Simulation summary

Within PBEsol on HSE06 geometries, C on O's site next to W on Hf's site in monoclinic HfO2 (P21/c) (charge +1, spin 1/2, on the O site with 4 Hf at a mean 2.20 Å, about C1 symmetry, nucleus: Hf with 6 O at 2.03 to 2.23 Å and 1 C at 2.44 Å, 2.44 Å from the atom with the most spin) (remark: hardly checked against measurements for such a metal; this charge is never the stable one; the isotropic part lacks core polarization) is found to have a ¹⁷⁷Hf isotropic hyperfine parameter a_iso of 30.5 MHz and a ¹⁷⁷Hf dipolar HFC A_dip (A∥ = A_iso + 2A_dip) of 7.48 MHz. Within r2SCAN on HSE06 geometries, a vacancy–yttrium defect pair (V_{O}–Y_{Zr}) in ZrHfO4 (Pc, #7) (polar orthorhombic phase, Hf and Zr in alternate (001) planes, charge 0, spin 1/2, on the O site with 1 Hf and 2 Zr at a mean 2.11 Å, about C1 symmetry, nucleus: Hf with 6 O at 2.03 to 2.20 Å, with the most spin) (remark: the isotropic part lacks core polarization) is found to have a ¹⁷⁷Hf isotropic hyperfine parameter a_iso of 139 MHz and a ¹⁷⁷Hf dipolar HFC A_dip (A∥ = A_iso + 2A_dip) of 9.81 MHz. Within r2SCAN on HSE06 geometries, Al on Si's site next to Y on Hf's site in HfSiO4 (I41/amd) (charge -1, spin 1/2, about Cs symmetry, nucleus: Hf with 8 O at 2.02 to 2.30 Å, 4.47 Å from the atom with the most spin) (remark: the isotropic part lacks core polarization) is found to have a ¹⁷⁷Hf isotropic hyperfine parameter a_iso of -1.85 MHz and a ¹⁷⁷Hf dipolar HFC A_dip (A∥ = A_iso + 2A_dip) of -0.06 MHz.